Calculated properties

gaseous SiF(NH3), name: amminefluorosilicon by ωB97M-V without VV10//ωB97X-D3(BJ) => total dipole moment 5.18 D
zinc-blende boron phosphide, Ru on the B site (Ru<sub>B</sub>), charge +1, no free-carrier scattering by HSE06 (partly with r²SCAN force constants) + T-matrix and Boltzmann transport (remark: the same calculation in r2SCAN missed its lab check on dopants that give free carriers; from a small supercell, whose images affect the defect strongly) => number density of defects degrading the 300 K lattice thermal conductivity by 10% 1.2e+18 cm⁻³, number density of defects degrading the 300 K lattice thermal conductivity by 50% 2.9e+19 cm⁻³
hydroxylated m-HfO<sub>2</sub>(-111) with terminal and bridging OH coverages of 2.3 and 2.3 nm⁻², surface O atom (bonded to 3 Hf, and to B of the adsorbate; 1.0 Å below the adsorbate-free surface's top heavy atom) beside intact adsorbed BF3, coverage 0.76 per nm² by r²SCAN on r²SCAN+rVV10 geometries => net Bader charge of the oxygen atom in the ground state -1.48 e, atoms-in-molecules (AIM) charge on O with the core vacancy present and its charge counted -0.88 e
amorphous In-Zn-O with In:Zn = 1:2, O atom (bonded to 1 In and 3 Zn; 3.58 Å from the defect) at interstitial H (charge +1; as a hydroxyl; nearest metals Zn at 2.5 Å, Zn at 2.6 Å, In at 2.6 Å, In at 2.6 Å and Zn at 2.8 Å) by DFT-r2SCAN (remark: not checked against measurements; a learned potential made the glass; without the cell's charged background, about 0.2 eV higher per unit of positive charge; with the core hole its sign may differ) => initial-state oxygen 1s core-electron binding energy minus its mean value in the film without defects 0.11 eV, change in the atom's initial-state O 1s binding energy on introducing the defect 0.02 eV
low-density amorphous InGaZnO<sub>4</sub> (4.75 g/cm³), O atom (bonded to 1 In, 1 Ga and 2 Zn; 3.34 Å from the defect) at an O vacancy holding one H (charge -1; as H on metal; the missing O was bonded to 1 Ga and 2 Zn; nearest metals Ga at 1.8 Å, Zn at 2.3 Å, Zn at 2.7 Å, In at 3.1 Å and Ga at 3.8 Å) by HSE06 on r²SCAN geometries (remark: such values missed their lab check; a learned potential made the glass; metals trap two of the electrons, and in HSE06 such forms are almost never as stable as charge +1) => ¹⁷O C_Q 2.95 MHz
hydrogenated amorphous silicon carbonitride (SiCN:H) with 39% H (modelled as Si36N22C28H54), reaction Si-H + HF → Si-F + H2 of one molecule with one Si-H bond, at one 1.49 Å bond picked for a low transition state, with the attacked Si bonded to 1 H, 2 N and 1 C, and the leaving H to 1 Si by r²SCAN on r²SCAN+rVV10 geometries (remark: not checked against measurements; the glass is a bond-switching model) => pre-reactive complex energy relative to the separated reactants (free molecule and empty glass) -0.29 eV
L21 Ni<sub>2</sub>HfGa, r2SCAN structure by r²SCAN + spin-orbit coupling + Boltzmann transport with a constant mean free path (remark: not checked against measurements) => Δρ<sub>⊥</sub>/ρ<sub>0</sub> (orbital, averaged over three axes, Bλ = 100 T·nm) 1.2 %, Δρ<sub>⊥</sub>/ρ<sub>0</sub> (orbital, averaged over three axes, Bλ = 1000 T·nm) 39 %, orbital magnetoresistance with field parallel to current (average of three axes, B times mean free path = 100 T nm) 0.69 %, orbital magnetoresistance with field parallel to current (average of three axes, B times mean free path = 1000 T nm) 13 %
cyclic C(CHCH)CH(O)CHCHCHCH adsorbed on the Ru(10-11) surface by rev-vdW-DF2 => net atoms-in-molecules (AIM) charge of the adsorbate -1.32 e, Δφ on adsorption at 0.93 nm² per adsorbate -1.05 eV, highest adsorbate normal-mode frequency (harmonic approximation) 3086 cm^-1
a free-standing (100) film of 2 cation layers cut from body-centred tetragonal (P42/mnm) ZnO, indexed on a 5.5 × 5.5 × 3.3 Å cell, bare by r²SCAN+rVV10 (remark: this method missed its lab check) => bulk-referenced out-of-plane strain between cation planes 1 and 2 (labeled from the surface, two-face average) -10.9 %
gaseous ReO2F2, name: difluorodioxorhenium by ωB97M-V//ωB97X-D3(BJ) => Re 5d contribution to the orbital occupied by the extra electron at the optimized anion geometry 61 %, Re 6s contribution to the orbital occupied by the extra electron at the optimized anion geometry 20 %, O 2p contribution to the orbital occupied by the extra electron at the optimized anion geometry 10 %, F 2p contribution to the orbital occupied by the extra electron at the optimized anion geometry 8 %, RMS orbital radius of the additional electron in the relaxed negative ion 1.4 Å
CH<sub>3</sub>C(O)CHC(CH<sub>2</sub>)O adsorbed on the Si-terminated CoSi<sub>2</sub>(111) surface by rev-vdW-DF2 (remark: this method missed its lab check) => formation energy E<sub>f</sub> with respect to gaseous CH<sub>4</sub>, H<sub>2</sub>O and H<sub>2</sub> 4.35 eV
monoclinic (P21/c) ZrO2, clamped to the polar phase's (001) plane at -2% biaxial strain, in its own lowest orientation by RPA@r²SCAN on r²SCAN+rVV10 geometries (remark: not checked against measurements) => energy above the polar Pca2_1 film -27.8 meV per formula unit
H-capped silicon (100)-(2×1) surface, one H on each atom of the dimers, Ge2H6 adsorbed, 1.18 nm² cell by r²SCAN+rVV10 => shortest adsorbate–surface Ge–H distance (Ge of the adsorbate, H of the surface) 2.88 Å
gas-phase reaction Al(Me-amd)I2 → Al(CH3)I2 + CH3NCNCH3, Me-amd: N,N'-dimethylacetamidinate by transition-state theory on ωB97M-V//PBE0-D3(BJ) with Lindemann falloff (remark: this method missed its lab check on main-group rates; the saddle lies below the separated products; a bond opens before this saddle, over an unknown barrier) => decadic logarithm of the maximum rate coefficient in s⁻¹ at 300 °C in 100 Pa of N<sub>2</sub> -10.2
monoclinic gallium(III) oxide, Na on the Ga site (Na<sub>Ga</sub>), in its lowest form at each charge by DFT-HSE06 (remark: the supercell may bias an open shell's anisotropy; a charge isn't stable at this strain; not checked against measurements) => Fermi level above E<sub>V</sub> at which the stable charge state changes between 0 and -1, with -2% biaxial strain in the (001) plane 1.417 eV, defect level E(0/-1) − E<sub>v</sub>, uniaxially stressed along [100] to -1% strain 1.420 eV
gas-phase ion-pair formation e⁻ + AlH(OEt) → Al(OEt)⁺ + H⁻ + e⁻ by B2GP-PLYP-D3(BJ)//ωB97X-D3(BJ) (remark: not checked against measurements) => thermochemical reaction threshold ΔE(0 K) 9.44 eV
the (105)[010] symmetric tilt grain boundary in C11b MoSi2 by DFT-PBEsol (remark: not checked against measurements) => W<sub>sep</sub> 3.66 J m⁻²
gaseous HfCl2(OiPr), name: dichloro(isopropoxo)hafnium by ωB97X-D3(BJ) => r(Hf-Cl) (center to ligand) 2.353 Å, r(Hf-O) 1.885 Å, chlorine–hafnium–chlorine angle 124 deg, Cl–Hf–O angle 118 deg
Sc-doped polar orthorhombic ZrO<sub>2</sub> (Pca2₁) with Sc on 6.25% of cation sites and charge-compensating vacancies on 1.56% of O sites, (111) film at 0% biaxial strain, one quasi-random Zr30Sc2O63 cell by DFT-PBEsol (remark: not checked against measurements) => computed electronic band gap (counting any defect levels) 3.41 eV
dissociation of adsorbed CH<sub>3</sub>O into adsorbed HCHO and adsorbed H on the Si-terminated (021) surface of C49-TiSi<sub>2</sub> (indexed with a < c < b) by rev-vdW-DF2 (remark: not checked against measurements; the surface itself rearranges) => reaction energy at infinite separation of the adsorbed species 0.40 eV
aqueous cleavage of the Si-Si bond of Si(SiH3)(CH3)(OH)-SiH3 (a cluster model of silicon with carbon) by OH⁻, 3 further explicit waters, etchant at 1 mol/L, associative path by ωB97M-V/C-PCM//B3LYP-D4 (remark: this method missed its lab check; the change with temperature is unreliable; B3LYP-D4 and ωB97M-V disagree, so the saddle may be misplaced) => base-10 logarithm of the per-bond Eyring rate in s⁻¹ at 80 °C and an etchant concentration of 1 mol L⁻¹ 4.9
substitutional F at the O site in a-InGaZnO with In:Ga:Zn = 1:3:6, at an O site originally bonded to Ga at 1.82 Å, Ga at 1.90 Å, Zn at 2.02 Å by HISS (remark: a learned potential made the glass; not checked against measurements; one site in one model; a lower form of another sort isn't counted) => charge-state transition level (+/-) under the CBM -0.24 eV
amorphous SiO2 with 4.1 OH per nm², reaction O-H* + Hf(NMe2)4 → O-Hf(NMe2)3* + HNMe2 (Hf(NMe2)4 = tetrakis(dimethylamido)hafnium) at a full inhibitor layer of butanoic acid (bound by nPrCOOH + OH* → C4H7O2* + H2O; 3.4 per nm²), 1.45 nm² cell, gas at 10 Pa by transition-state theory on optB88-vdW//r²SCAN+rVV10 (remark: not checked against measurements; an unconfirmed saddle; one patch of a glass that a learned potential made; the slab has a lower form; with estimated vibrations) => Arrhenius activation energy at 250 °C, relative to the adsorbed state 1.30 eV, log10 of the rate constant from the adsorbed state in s⁻¹ at 250 °C -2.5, decadic logarithm of the reverse reaction rate constant, k in s⁻¹, at 250 °C 3.4, log10 of the reaction probability per surface collision at 250 °C -11.3
glassy Si<sub>4</sub>O<sub>5</sub>N<sub>2</sub>, reaction Si-N + NH3 → Si-NH2 + H-N of one molecule with one Si-N bond, at one 1.76 Å bond picked as typical, with the attacked Si bonded to 3 O and 1 N, and the leaving N to 3 Si at angles of 111° and 119° to the bond by r²SCAN+rVV10 (remark: this method missed its lab check on reaction energies; a learned potential made the glass) => reaction energy relative to the gas-phase molecule and the pristine glass (negative = exothermic) 1.56 eV
homogeneous gas reaction in which TaBr<sub>5</sub> and SiCl<sub>4</sub> swap ligands to yield TaBr<sub>4</sub>Cl and SiBrCl<sub>3</sub> by CCSD(T)//ωB97X-D3(BJ) (remark: not checked against measurements) => ΔH of reaction at 298 K 5.8 kJ/mol
one N atom replacing one O atom in amorphous Ga-Zn oxide (Ga:Zn atomic ratio 2:1), charge 0, with N bonded to Ga at 1.89 Å, Ga at 1.91 Å, Zn at 2.00 Å by DFT-r2SCAN (remark: a learned potential made the glass) => AIM charge q(N) of that atom -1.16 e
self-trapped-hole peroxide state (q = +2) in a-In-Ga-Zn-O with In:Ga:Zn = 3:1:1, on atoms within a few Å of an O site at the top of the valence band, originally bonded to Zn at 1.87 Å, Ga at 1.92 Å, In at 2.03 Å by DFT-r2SCAN (remark: a learned potential made the glass; not checked against measurements, and a related check on crystals missed; a single hole may be bound too weakly; one site in one model; the holes would rather be in the valence band) => charge-state transition level (2+/+) under the CBM 1.01 eV, charge-state transition level (2+/+) referenced to the VBM -0.06 eV
H_i in a-In-Ga-Zn-O (In:Ga:Zn = 1:2:1), 171-atom sample no. 8 by r²SCAN + transition-state theory (remark: a learned potential made the glass; not checked against measurements) => D<sub>H</sub>/D<sub>D</sub> at 100 °C 3.8, D<sub>H</sub>/D<sub>D</sub> at 200 °C 2.4, D<sub>H</sub>/D<sub>D</sub> at 300 °C 1.9, D<sub>H</sub>/D<sub>D</sub> at 400 °C 1.7
one F atom replacing one O atom in amorphous Ga-Zn oxide (Ga:Zn atomic ratio 1:1), at an O site originally bonded to Ga at 1.84 Å, Ga at 1.86 Å, Zn at 1.94 Å, Fermi level at the conduction band minimum, against ½F2 and ½O2 by HISS (remark: a learned potential made the glass; not checked against measurements; one site in one model) => formation energy in charge state +1 0.41 eV, formation energy in charge state -1 0.66 eV
interstitially incorporated O<sub>2</sub> molecule in amorphous indium-zinc oxide (In:Zn molar ratio of 5:1), at a site beside a void where it rests at charge 0 as a triplet O2 molecule, with O bonded to In at 2.37 Å, In at 2.44 Å, and O bonded to no metal, Fermi level at the conduction band minimum, against O2 gas by DD-PBE0 (remark: a learned potential made the glass; not checked against measurements, and a related check on crystals missed; without dispersion; one site in one model; includes a lasting rearrangement of the glass) => formation energy in charge state -1 0.55 eV
amorphous mixed oxide of indium, gallium and zinc in the atomic proportions 2:1:1, O atom (bonded to 2 In and 1 Ga at 1.83 to 2.10 Å), defect-free, quenched sample 7 by r²SCAN with semicore states (remark: such values missed their lab check; a learned potential made the glass) => ¹⁷O C_Q 4.65 MHz
gas-phase dissociative ionization e⁻ + SiMe2(OH) → SiMe2⁺ + OH + 2 e⁻ by r²SCAN-D4//ωB97X-D3(BJ) (remark: not checked against measurements) => thermochemical reaction threshold ΔE(0 K) 11.99 eV